Computed values

r²SCAN gives Na3Co3Ge4O14 in Cm, No. 8 an E_f of -1.75 eV/atom. r²SCAN+rVV10 predicts that rubidium germyl in R3m, No. 160 has an E_f of -0.17 eV/atom. r²SCAN gives C40 vanadium disilicide in P6422, No. 181 an E_f of -0.47 eV/atom. As measured, VSi2 (P6422) has a formation enthalpy of -30 kcal/mol (298 K). r²SCAN+rVV10 gives CdTiSnS4Cl2 in P3m1 an E_f of -1.12 eV/atom. r²SCAN+rVV10 gives VSbO5 in C2/c, No. 15 an E_f of -2.01 eV/atom. r²SCAN gives MgIr2Sn2 in P-3m1, No. 164 an E_f of -0.35 eV/atom. r²SCAN predicts that Zr8N7 in Fm-3m, No. 225 has an E_f of -1.83 eV/atom. r²SCAN predicts that KYHf3CN4 in R3m, No. 160 has an E_f of -1.55 eV/atom. r²SCAN+U predicts that K2Cu2(SeO3)3 in C2/m, No. 12 has an E_f of -1.20 eV/atom. r²SCAN predicts that Pd2CuZn2Al in Pmc21 has an E_f of -0.51 eV/atom. r²SCAN gives BiWO2 in P2/c an E_f of -1.01 eV/atom. r²SCAN+rVV10 predicts that C4H11NBr2 in Pnma, No. 62 has an E_f of -0.20 eV/atom. r²SCAN gives AgCdAuGeTe4 in I-4, No. 82 an E_f of -0.18 eV/atom. rev-vdW-DF2 predicts that Hf3C in Immm has an E_f of -0.44 eV/atom. r²SCAN gives Li4ZnGa2 in R-3m an E_f of -0.28 eV/atom. HSE predicts that BiMgZnSc3S8 in R3m, No. 160 has an E_f of -1.56 eV/atom.